First-principles data

- B substituting for Si at the tetragonal WSi₂(110)/Ti-terminated TiN(111) coincidence interface, A = 0.71 nm² per solute, coincidence lattice of 4:9 surface meshes, azimuthal rotation 0.2°, TiN strained by 1.2% and 0.4%: r2SCAN meta-GGA (remark: not checked against measurements; an idealized interface, with no sites tried inside the TiN; the conductor would break within itself first) free-surface segregation energy from a substitutional site in bulk WSi2 (negative if bound) (solute on the WSi2 fracture surface) 0.01 eV